Calculated properties

Zr₂SeTe₃ in P3m1, No. 156, neutral selenium self-interstitial, 24-atom simulation cell, with respect to the elemental phases by PBE+D3(BJ) -> E_f 0.65 eV
KLiTe in P4/nmm, No. 129, neutral tellurium vacancy defect, referenced to the elemental phases, 24 atoms per supercell, biaxial ε_∥ = +1.5% in (001) by rSCAN (remark: doubtful: it includes the strain energy of another functional's geometry) -> E_f 4.52 eV
Ga₂AsSb in P3m1, No. 156, neutral copper interstitial, 36-atom simulation cell, with respect to the elemental phases by PET-OMat-S (machine-learned potential) -> E_f 1.03 eV
ilmenite LiNbO₃, neutral hydrogen interstitial, 40-atom simulation cell, with respect to the elemental phases by PET-OMat-S (machine-learned potential) -> E_f 0.10 eV
InGaP₂ in Pmn2₁, No. 31, neutral phosphorus vacancy defect (next to 1 Ga and 3 In), referenced to the elemental phases, 32 atoms per supercell, biaxial ε_∥ = -2.25% in (001) by SevenNet-0 (machine-learned potential) -> E_f 1.41 eV
PdGa₅ in I4/mcm, No. 140, neutral gallium vacancy defect (9-fold site), Pd-rich environment, 24 atoms per supercell by DFT-PBE (remark: doubtful: it includes the strain energy of another functional's geometry) -> E_f 0.14 eV
Hf₃ZrO₈ in I4̄2m, No. 121, neutral oxygen vacancy defect (next to 1 Hf and 1 Zr), 24-atom simulation cell, with respect to the elemental phases by DFT-PBEsol (remark: doubtful: it includes the strain energy of another functional's geometry) -> E_f 6.23 eV
Bi₂Sb₂Se₃Te₃ in Cm, No. 8, neutral oxygen interstitial, 30-atom simulation cell, with respect to the elemental phases by PBE+D3(BJ) -> E_f -0.65 eV
M'-YTaO₄, neutral antisite yttrium on the tantalum sublattice, 24-atom simulation cell, with respect to the elemental phases by PET-OMat-S (machine-learned potential) -> E_f 3.94 eV
Li₂AgIn in F4̄3m, No. 216, neutral antisite silver on the lithium sublattice (next to 4 Ag and 4 Li), 32-atom simulation cell, with respect to the elemental phases by PET-MAD-S 1.6 (machine-learned potential) -> E_f 0.55 eV
CsVBr₃ in P6₃/mmc, No. 194, neutral vanadium vacancy defect, 30-atom simulation cell, with respect to the elemental phases by DFT-PBEsol (remark: not the ground state) -> E_f -0.91 eV
In5P3As2 in Cm, neutral P vacancy (site 2 of 2), 30-atom cell, from the pure elements by DFT-PBEsol -> E_f 2.42 eV
MgSb₂O₆ in P4₂/mnm, No. 136, neutral oxygen self-interstitial, 36-atom simulation cell, with respect to the elemental phases by DFT (r2SCAN) -> E_f 2.44 eV
La₂Sb in I4/mmm, No. 139, neutral lanthanum vacancy defect (8-fold site), Sb-rich environment, 30 atoms per supercell by PET-OMat-S (machine-learned potential) -> E_f -0.98 eV
HfW₂NbO₈ in P2/m, No. 10, neutral tungsten vacancy defect, 24-atom simulation cell, with respect to the elemental phases by WC (remark: doubtful: it includes the strain energy of another functional's geometry) -> E_f 0.98 eV
WO₃ in P4̄2₁m, No. 113, neutral lithium interstitial, W-rich environment, 32 atoms per supercell by DFT (r2SCAN) (remark: doubtful: it includes the strain energy of another functional's geometry) -> E_f -2.35 eV
NiAs-type NiBi in P63/mmc, neutral H interstitial, 32-atom cell, Ni-rich by DFT-PBEsol -> E_f 0.37 eV
HfZr₃O₈ in Amm2, No. 38, neutral oxygen vacancy defect (site 4 of 6), 24-atom simulation cell, with respect to the elemental phases by DFT-PBEsol -> E_f 6.03 eV
In₂Ga₂SSe₃ in P3m1, No. 156, neutral selenium vacancy defect (site 3 of 3), 32-atom simulation cell, with respect to the elemental phases by PET-MAD-S 1.6+D3(BJ) (machine-learned potential) -> E_f 3.54 eV
L12 Cu3Au in Pm-3m, neutral H interstitial, 32-atom cell, Cu-rich by PET-MAD-S 1.6 (machine-learned potential) -> E_f 0.24 eV
4H-SnS₂ in P6₃mc, No. 186, neutral sulfur vacancy defect (site 2 of 2), S-rich environment, 24 atoms per supercell by DFT-PBEsol (remark: doubtful: it includes the strain energy of another functional's geometry) -> E_f 1.58 eV
Be4CuCd in F-43m, neutral Be vacancy, 24-atom cell, from the pure elements by WC (remark: doubtful: it includes the strain energy of another functional's geometry) -> E_f 0.96 eV
Sn4S5Se3 in P1, neutral Se-on-S antisite (site 1 of 5), 24-atom cell, from the pure elements by r2SCAN+rVV10 (remark: doubtful: it includes the strain energy of another functional's geometry) -> E_f 0.27 eV
ZrNbO4 in P-4m2, neutral O vacancy (4-fold site), 24-atom cell, from the pure elements by DFT (r2SCAN) -> E_f 4.81 eV
TaWS2Se2 in P3m1, neutral Ta-on-W antisite, 24-atom cell, from the pure elements by revPBE (remark: doubtful: it includes the strain energy of another functional's geometry) -> E_f -0.66 eV
zinc-blende SiSn, neutral tin vacancy defect, Sn-rich environment, 32 atoms per supercell by DFT (r2SCAN) (remark: doubtful) -> E_f 4.09 eV
fcc Co, neutral nitrogen interstitial, 27-atom simulation cell, with respect to the elemental phases by DFT-PBE (remark: doubtful: it includes the strain energy of another functional's geometry) -> E_f 0.66 eV
GeSi9 in Cm, neutral Si vacancy (site 9 of 9), 30-atom cell, Si-rich by DFT-PBEsol -> E_f 2.57 eV
wurtzite BAs in P6₃mc, No. 186, neutral boron vacancy defect, B-rich environment, 36 atoms per supercell by r2SCAN+D3(BJ) (remark: doubtful: it includes the strain energy of another functional's geometry) -> E_f 2.61 eV
delta-AuSn in P63/mmc, neutral Sn vacancy, 32-atom cell, Au-rich by revPBE -> E_f 1.17 eV
HfSSe in P6̄m2, No. 187, neutral sulfur vacancy defect, 24-atom simulation cell, with respect to the elemental phases by PBE+D3(BJ) -> E_f 2.11 eV
demicheleite-(I) (BiSI) in Pnma, neutral I-on-Bi antisite, 24-atom cell, from the pure elements by MACE-MPA-0+D3(BJ) (machine-learned potential) -> E_f 2.44 eV